We ran PBEsol (partly with r2SCAN force constants) + T-matrix and Boltzmann transport on a Pb-for-In substitution in ZnInGaO<sub>4</sub> (indium gallium zinc oxide) (R3m) (ordered model, q = +1, n<sub>def</sub> = 1×10²⁰ cm⁻³, without phonon-carrier scattering) (remark: the same calculation in r2SCAN missed its lab check on dopants that give free carriers; the defect's scattering is probably a little low; the real, disordered material conducts heat much less well) and found that its 300 K lattice thermal conductivity k<sub>⊥c</sub> is 22.5 W/m·K and its lattice contribution to the thermal conductivity in the c direction at room temperature is 15.1 W/m·K.